Calculated properties

We ran HSE06 hybrid DFT on SrCo2(PO4)2 [P-1, No. 2] and found that its calculated electronic band gap is 4.50 eV.
When HgCdTeSe [R3m, No. 160] is calculated with r²SCAN+rVV10, the modulus of rigidity is 13.3 GPa, the Young's modulus is 36.5 GPa, the Poisson ratio is 0.37, the mass density is 6.83 g cm⁻³, the hydrostatic bulk modulus is 47.5 GPa and the Ranganathan–Ostoja-Starzewski anisotropy index is 1.4.
We ran r2SCAN meta-GGA on Y2Cr2Ge2C [C2/m, No. 12] and found that its cell volume per atom is 17.4 Å³ per atom.
When K3LaSb2Te6 [C2/m, No. 12] is calculated with r²SCAN+rVV10, the energy above the hull (EAH) is 10 meV atom⁻¹, the crystal binding energy relative to isolated atoms is 3.28 eV atom⁻¹, the mass density is 4.82 g cm⁻³ and the spin-orbit-corrected formation energy per atom is -0.970 eV atom⁻¹.
When Ge2As2Te5 [P-3m1, No. 164] is calculated with HSE06 hybrid DFT, the calculated electronic band gap is 0.48 eV.
When Ti3PtC2 [P63/mmc] is calculated with r2SCAN meta-GGA, the interband imaginary permittivity ε″ at 3 eV is 16 and the interband imaginary permittivity ε″ at 5 eV is 10.
When FeCo4Ni8 [C2/m, No. 12] is calculated with r2SCAN meta-GGA, the Fermi-level density of states is 0.82 per eV per atom.
We ran r2SCAN meta-GGA on Zr6Fe2In [Immm, No. 71] and found that its avg. Bader vol. (Zr) is 19.1 Å^3, its avg. Bader vol. (Fe) is 21.5 Å^3 and its avg. Bader vol. (In) is 29.3 Å^3.
We ran r²SCAN+U shifted to the HSE06 gap on Sr9Ni7O21 [P1, No. 1] and found that its calculated energy difference ΔE (absorption onset minus band gap) is 0.08 eV, its E_onset (direct absorption, α = 10/μm) is 3.06 eV, its direct absorption coefficient at 589 nm is 0.00 per μm and its ideal solar cell efficiency for a 0.5 μm thick absorber with direct absorption only is 9.3 %.
We ran r2SCAN meta-GGA on KCa(CO3)2 [C2/c, No. 15] and found that its principal EFG component Vzz at the K site is -0.81 ×10²¹ V/m², its η of the EFG at K is 0.08, its magnitude of the K quadrupole coupling constant is 1.18 MHz, its highest ν_NQR(K) is 0.591 MHz, its principal EFG component Vzz at the Ca site is -1.58 ×10²¹ V/m² and its η of the EFG at Ca is 0.01.
We ran r2SCAN meta-GGA on LaYAg2Sn2 [P3m1, No. 156] and found that its average La Bader charge is 1.48 e, its average Y Bader charge is 1.68 e, its average Ag Bader charge is -0.74 e and its average Sn Bader charge is -0.84 e.
We ran r2SCAN meta-GGA on SrPt2ZnGa2 [P-3m1, No. 164] and found that its 4p orbital population per Ga atom (occupied states) is 2.5 and its gallium 4p band centre (filled states only, Fermi level at zero) is -3.36 eV.